First-principles data

## Cd3Te2Se (space group Cmc21)
TM results
E_mix (ref. CdSe and CdTe, both P63mc): 3.565 meV atom⁻¹